Calculated properties

Q: What does r2SCAN give for AgCa2AlTe4 (I-42m)?
A: The mass per unit volume is 4.042 g cm⁻³, the average distance from each atom to its closest neighbor is 2.769 Å, the a is 6.643 Å, the unit cell dimension c is 13.51 Å and the average of the 4 shortest interatomic distances from the Ca site is 3.042 Å.

In experiments on Cl4 Mo1 (phase not stated), the density is 3.2 g/cm³.
Q: What does r2SCAN+rVV10 give for Cl4 Mo1 (No. 12)?
A: The mass per unit volume is 3.478 g cm⁻³, the a is 11.61 Å, the b-axis lattice constant is 6.461 Å, the unit cell dimension c is 8.087 Å and the conventional unit-cell parameter β is 131.6 degrees.

Q: What does r2SCAN give for As3 W1 Y1 (No. 11)?
A: The mass per unit volume is 5.482 g cm⁻³, the average distance from each atom to its closest neighbor is 2.497 Å, the a is 7.363 Å, the b-axis lattice constant is 4.276 Å, the unit cell dimension c is 10.06 Å and the conventional unit-cell parameter β is 107.9 degrees.

Q: What does PBEsol give for CdZn2Se3 (P3m1)?
A: The mass per unit volume is 5.467 g cm⁻³, the average distance from each atom to its closest neighbor is 2.481 Å, the a is 4.082 Å, the unit cell dimension c is 20.21 Å and the average of the 4 shortest interatomic distances from the Se site is 2.511 Å.

Task: estimate the rVV10 result for C2H9N4Te4P (No. 9).
Answer: mass per unit volume 3.153 g cm⁻³, average distance from each atom to its closest neighbor 1.371 Å, a 7.990 Å, b-axis lattice constant 7.943 Å, unit cell dimension c 20.93 Å and conventional unit-cell parameter β 91.28 degrees

Task: estimate the HSE06 result for As1 Li5 O5 (No. 12).
Answer: mass per unit volume 3.321 g cm⁻³, average distance from each atom to its closest neighbor 1.884 Å, a 9.308 Å, b-axis lattice constant 3.861 Å, unit cell dimension c 5.572 Å and conventional unit-cell parameter β 108.8 degrees

Task: estimate the r2SCAN result for Sc8 Si1 (No. 139).
Answer: mass per unit volume 3.144 g cm⁻³, average distance from each atom to its closest neighbor 3.074 Å, a 9.875 Å, unit cell dimension c 4.200 Å and average of the 12 shortest interatomic distances from the Sc site 3.199 Å

Q: What does r2SCAN give for La6 O6 S2 Se1 (No. 162)?
A: The mass per unit volume is 5.901 g cm⁻³, the average distance from each atom to its closest neighbor is 2.544 Å, the a is 7.043 Å, the unit cell dimension c is 7.026 Å and the average of the 4 shortest interatomic distances from the La site is 2.427 Å.

Q: What does PBEsol give for Co1 Ni4 Pt1 W6 (No. 38)?
A: The mass per unit volume is 16.57 g cm⁻³, the average distance from each atom to its closest neighbor is 2.614 Å, the a is 2.651 Å, the b-axis lattice constant is 5.291 Å, the unit cell dimension c is 22.75 Å and the average of the 12 shortest interatomic distances from the W site is 2.660 Å.

Q: What does r2SCAN+D3(BJ) give for C3HClO3 (No. 14)?
A: The mass per unit volume is 1.903 g cm⁻³, the average distance from each atom to its closest neighbor is 1.283 Å, the a is 3.682 Å, the b-axis lattice constant is 9.384 Å, the unit cell dimension c is 12.32 Å and the conventional unit-cell parameter β is 99.04 degrees.

Q: What does r2SCAN give for Hf1 Pd1 (No. 51)?
A: The mass per unit volume is 13.14 g cm⁻³, the average distance from each atom to its closest neighbor is 2.807 Å, the a is 4.585 Å, the b-axis lattice constant is 3.123 Å, the unit cell dimension c is 5.028 Å and the average of the 12 shortest interatomic distances from the Hf site is 2.980 Å.

Task: estimate the PBEsol result for Mn4Al3 (I4/mmm).
Answer: mass per unit volume 6.089 g cm⁻³, average distance from each atom to its closest neighbor 2.419 Å, a 2.814 Å, unit cell dimension c 20.71 Å and average of the 14 shortest interatomic distances from the Mn site 2.616 Å

Q: What does HSE06 give for Al5NPAs3 (Imm2)?
A: The mass per unit volume is 3.512 g cm⁻³, the average distance from each atom to its closest neighbor is 2.287 Å, the a is 3.815 Å, the b-axis lattice constant is 3.815 Å, the unit cell dimension c is 26.30 Å and the first-shell ⟨d⟩ at the Al site is 2.309 Å.

Q: What does HSE06 give for Li1 Lu1 Ni1 Pb1 (No. 216) ((001)-plane biaxial strain: +0.5%)?
A: The mass per unit volume is 10.64 g cm⁻³, the average distance from each atom to its closest neighbor is 2.832 Å, the shortest Li–neighbor distance in the first coordination shell is 2.832 Å, the first-shell Li bond distance (max.) is 2.832 Å and the relative change in the (001) interplanar spacing is -0.381 %.

Q: What does PBEsol give for Cr2 Hf1 S8 Zr2 (No. 12)?
A: The mass per unit volume is 4.903 g cm⁻³, the average distance from each atom to its closest neighbor is 2.406 Å, the a is 11.34 Å, the b-axis lattice constant is 7.056 Å, the unit cell dimension c is 6.107 Å and the conventional unit-cell parameter β is 90.22 degrees.

Q: What does r2SCAN give for C4 Cu4 Lu3 Y1 (No. 25)?
A: The mass per unit volume is 8.431 g cm⁻³ and the average distance from each atom to its closest neighbor is 2.060 Å.

Task: estimate the r2SCAN result for Au3 Nb1 Te4 (No. 111).
Answer: mass per unit volume 8.594 g cm⁻³ and average distance from each atom to its closest neighbor 2.720 Å

Q: What does HSE06+D3 give for C8H7BrSe2 (No. 2)?
A: The mass per unit volume is 2.336 g cm⁻³, the average distance from each atom to its closest neighbor is 1.291 Å, the a is 7.582 Å, the b-axis lattice constant is 8.008 Å, the unit cell dimension c is 8.408 Å and the first-shell ⟨d⟩ at the Se site is 1.665 Å.

Q: What does PBEsol give for V2CrMn3 (R-3m)?
A: The mass per unit volume is 7.618 g cm⁻³, the average distance from each atom to its closest neighbor is 2.423 Å, the a is 4.646 Å, the unit cell dimension c is 11.15 Å and the average of the 16 shortest interatomic distances from the V site is 2.736 Å.

Q: What does r2SCAN give for Al1 Au1 Zr1 (No. 62)?
A: The mass per unit volume is 9.480 g cm⁻³, the average distance from each atom to its closest neighbor is 2.671 Å, the a is 6.688 Å, the b-axis lattice constant is 4.321 Å, the unit cell dimension c is 7.641 Å and the average of the 10 shortest interatomic distances from the Al site is 2.876 Å.

Q: What does r2SCAN give for Co8 Nb1 W1 (No. 83)?
A: The mass per unit volume is 10.46 g cm⁻³, the average distance from each atom to its closest neighbor is 2.427 Å, the a is 5.641 Å, the unit cell dimension c is 3.734 Å and the average of the 12 shortest interatomic distances from the Co site is 2.559 Å.

Q: What does r2SCAN give for Ba1 H3 In3 Ra2 Si3 (No. 146)?
A: The mass per unit volume is 5.792 g cm⁻³, the average distance from each atom to its closest neighbor is 2.317 Å, the a is 7.847 Å, the unit cell dimension c is 16.47 Å and the first-shell ⟨d⟩ at the In site is 1.960 Å.

Q: What does PBEsol give for O1 Pb1 Sn3 (No. 63)?
A: The mass per unit volume is 8.379 g cm⁻³, the average distance from each atom to its closest neighbor is 2.616 Å, the a is 3.236 Å, the b-axis lattice constant is 13.44 Å, the unit cell dimension c is 10.56 Å and the average of the 2 shortest interatomic distances from the Sn site is 2.487 Å.

Task: estimate the r2SCAN result for Hg2Cd2S3Se (P4/mmm).
Answer: mass per unit volume 7.753 g cm⁻³, average distance from each atom to its closest neighbor 2.768 Å, a 5.535 Å, unit cell dimension c 5.601 Å and average of the 6 shortest interatomic distances from the Hg site 2.779 Å